LAK gives NiSi [Fm-3m] a N(E) within ~0.2 eV of EF of 0.603 states/eV per atom and an average Fermi velocity of 7.968 10⁵ m/s. GGA-PBE predicts that TiNb [Pmmn] has a N(E) within ~0.2 eV of EF of 1.136 states/eV per atom. GGA-PBEsol gives TaVC2 [R-3m] a N(E) within ~0.2 eV of EF of 0.418 states/eV per atom and an average Fermi velocity of 4.823 10⁵ m/s. GGA-PBEsol gives GeSb2Se2Te2 [R-3m] (+3% (0001) biaxial strain) a N(E) within ~0.2 eV of EF of 0.186 states/eV per atom, an energy relative to the unstrained structure of 10.65 meV/atom and an average in-plane stress (σxx + σyy)/2 (tensile > 0) of 2.073 GPa. GGA-PBEsol predicts that a sheet of ZrSnSe4 (+2.4% uniaxial strain in its plane, at right angles to a shortest lattice vector, other dimensions held) has a N(E) within ~0.2 eV of EF of 0.214 states/eV per atom. r²SCAN predicts that Ta2VC3 [I4/mmm] (+1.5% (001) biaxial strain, out-of-plane dimension fixed) has a N(E) within ~0.2 eV of EF of 0.409 states/eV per atom, an energy relative to the unstrained structure of 12.21 meV/atom and an average in-plane stress (σxx + σyy)/2 (tensile > 0) of 11.83 GPa. DFT-LDA predicts that TiHfCN [I-4m2] has a N(E) within ~0.2 eV of EF of 0.304 states/eV per atom. GGA-PBEsol gives TaNb2CN2 [P-6m2] (+1.5% (0001) biaxial strain) a N(E) within ~0.2 eV of EF of 0.416 states/eV per atom, an energy relative to the unstrained structure of 10.97 meV/atom and an average in-plane stress (σxx + σyy)/2 (tensile > 0) of 10.80 GPa. PBE+rVV10L predicts that Re3B [Cmcm] has a N(E) within ~0.2 eV of EF of 0.570 states/eV per atom. GGA-PBEsol predicts that NbMo3C2N2 [P3m1] (+3.6% (0001) biaxial strain, out-of-plane dimension fixed) has a N(E) within ~0.2 eV of EF of 0.311 states/eV per atom. LAK gives Pb4As [I4/mmm] a N(E) within ~0.2 eV of EF of 0.426 states/eV per atom. GGA-PBE predicts that α-Co [P6_3/mmc] has a N(E) within ~0.2 eV of EF of 0.836 states/eV per atom, an average Fermi velocity of 3.779 10⁵ m/s, a spin polarization around the Fermi energy of -61.33 % and a maximum site-projected spin moment of 1.632 μB. Experimentally, it has an ordered moment of 1.72 μB (for Co, 0 K, neutron diffraction).